DFT results

With r²SCAN, we obtain for Li6MgAl2 (space group R-3m, rhombohedral) a formation energy from the elements of -0.11 eV/atom.
Calculations on AgAlGeTe4 (space group I-4) with r2SCAN+rVV10 yield a formation energy from the elements of -0.25 eV/atom.
Calculations on tetragonal InTe (space group I4/mcm) with r2SCAN+rVV10 yield a luminous transmittance in daylight (200 nm film) of 1 %, a −ε′/ε″ (555 nm) of 0.00, a reflectance (555 nm) of 46 % and a reflectance difference between polarizations at 555 nm of 4 points.
Calculations on Rb2Hg3Sn2S8 (space group P21/c, monoclinic) with the Bethe-Salpeter equation for an X-ray absorption spectrum (on r2SCAN's bands) (remark: at one of S's 4 sites) yield a S K-edge XANES first-peak cross section (BSE) of 0.39 Mb.
Measurements on LaLuO3 (Pnma) find an optical gap of 5.6 eV (perovskite). Calculations on LaLuO3 (space group Pnma) with r²SCAN yield a calculated direct band gap of 4.71 eV.
With r²SCAN, we obtain for La2Ni2Cd3 (111) (space group Cmmm, orthorhombic) (NM calculation) a work function φ of 3.16 eV.
With r²SCAN, we obtain for D03 Fe3Ni a magnetic moment per atom of 2.35 Bohr magnetons per atom.
Calculations on BaCaGa4O8 (space group P-31m, trigonal) with r²SCAN yield a formation energy from the elements of -2.45 eV/atom.
With HSE, we obtain for MgHg2CdS4 (space group I-42m, tetragonal) (temperature: 300) a phonon thermal conductivity along c at 300 K from Boltzmann transport calculations with the HSE06 hybrid functional of 1.46 W m⁻¹ K⁻¹.
Calculations on tokyoite (Ba2MnV2O8(OH)) with Meep, on r2SCAN+U with the gap of HSE06 yield an extinction ratio of the wire-grid polariser at a wavelength of 248 nm of 4.3 dB and a wire grid polarizer transmission (248 nm) of 85 %.
Calculations on Sc2HCl2 (space group P-3m1, trigonal) with r²SCAN yield a reflectance difference between polarizations at 633 nm of 29 points, an average interband ε2 from 800 to 2500 nm of 7.0, a ⟨σ_abs⟩/V over the 700–1350 nm band for a small sphere in H₂O of 9.3 μm² per μm³ and a ⟨σ_abs⟩/V over the 400–700 nm band for a small sphere in H₂O of 23.2 μm² per μm³.
With r²SCAN, we obtain for AgZn2GaSe4 (space group I-42m, tetragonal) a r2SCAN-BTE κl ∥ a at 300 K of 3.14 W m⁻¹ K⁻¹, a lattice contribution to the thermal conductivity along b at 300 K (Boltzmann transport, r2SCAN meta-GGA) of 3.14 W m⁻¹ K⁻¹, a c-axis lattice thermal conductivity at 300 K from the Boltzmann transport equation with r2SCAN of 3.05 W m⁻¹ K⁻¹, a Λ at κ_cum/κL = 0.5 (r2SCAN phonon BTE, 300 K) of 71.0 nm, an isotopically pure average lattice thermal conductivity at 300 K (r2SCAN, BTE) of 3.15 W m⁻¹ K⁻¹ and a four-phonon (4ph) share of scattering among the phonons responsible for heat transport at 300 K from the Peierls–Boltzmann equation in r2SCAN of 21.0 %.